Within SG4, LuAlC (P21/m) is found to have a mean density of states in a window of roughly ±0.4 eV centred on E_F of 0.140 states/eV per atom.
Within r2SCAN meta-GGA, W on the Y site in YB6 (Pm-3m) (1 in every 4 substituted) is found to have a mean density of states in a window of roughly ±0.4 eV centred on E_F of 0.173 states/eV per atom.
MgHf4N5 (I4/m) was studied in HSE06 hybrid DFT, where its mean density of states in a window of roughly ±0.4 eV centred on E_F equals 0.171 states/eV per atom.
A neutral Pd antisite on the Sc site (next to 12 Cu and 4 Sc) in Sc3PdCu8 (P3m1) (supercell of 36 atoms) was studied in r2SCAN meta-GGA, where its mean density of states in a window of roughly ±0.4 eV centred on E_F equals 0.547 states/eV per atom.
Within r2SCAN meta-GGA, a neutral missing Mg atom in MgZr2Al (I4/mmm) (supercell of 32 atoms) is found to have a mean density of states in a window of roughly ±0.4 eV centred on E_F of 0.841 states/eV per atom.
Within SOGGA11, Sb on the Ir site in A15 Nb3Ir (Sb doping level: 12.5%) is found to have a mean density of states in a window of roughly ±0.4 eV centred on E_F of 0.792 states/eV per atom.
NiIn2 (Fddd) was studied in HSE06 hybrid DFT, where its mean density of states in a window of roughly ±0.4 eV centred on E_F equals 0.338 states/eV per atom.
Within v2-sregTM, NiAs-type AlP (P63/mmc) is found to have a mean density of states in a window of roughly ±0.4 eV centred on E_F of 0.163 states/eV per atom.
Within r2SCAN meta-GGA, La2CuZn4Ga3 (C222) is found to have a mean density of states in a window of roughly ±0.4 eV centred on E_F of 0.438 states/eV per atom.
Within DFT-LDA, a neutral As antisite on the Te site (3-fold site) in As10Te3 (R-3m) (supercell of 52 atoms) is found to have a mean density of states in a window of roughly ±0.4 eV centred on E_F of 0.188 states/eV per atom.
Sc3RuGa2Zn3 (P-62m) was studied in HSE06 hybrid DFT, where its mean density of states in a window of roughly ±0.4 eV centred on E_F equals 0.619 states/eV per atom and its largest normal-mode wavenumber at the simulation cell's Brillouin-zone center equals 227.7 cm-1.
Within DFT (PBEsol), La2Ir4NiGe3 (P-4m2) is found to have a mean density of states in a window of roughly ±0.4 eV centred on E_F of 0.653 states/eV per atom.
Within r2SCAN+SOC, P on the Sb site in famatinite Cu3SbS4 (I-42m) (1 in every 4 substituted) is found to have a mean density of states in a window of roughly ±0.4 eV centred on E_F of 0.189 states/eV per atom.
Within HSE12s, ThPtAl (P31m) is found to have a mean density of states in a window of roughly ±0.4 eV centred on E_F of 0.396 states/eV per atom.
Within r2SCAN meta-GGA, Nb substituting for Ti in ZrTiSe3Te (P3m1) (1 in 4) is found to have a mean density of states in a window of roughly ±0.4 eV centred on E_F of 0.353 states/eV per atom.
Cd on the Cu site in θ-Al2Cu (I4/mcm) (Cd doping level: 25%) was studied in r2SCAN meta-GGA, where its mean density of states in a window of roughly ±0.4 eV centred on E_F equals 0.294 states/eV per atom.